When Nb₆I₁₃F in Aea2 is calculated with r2SCAN+rVV10, the bulk modulus is 16 GPa.
When AlBe₆Fe₇ in P4/mmm is calculated with r2SCAN, the bulk modulus is 153 GPa.
We ran r2SCAN on Ge₂MoN₄ in P6₃/mmc and found that its bulk modulus is 99 GPa.
When In₇AsP₆ in Cmc2₁ is calculated with r2SCAN+rVV10, the bulk modulus is 69 GPa.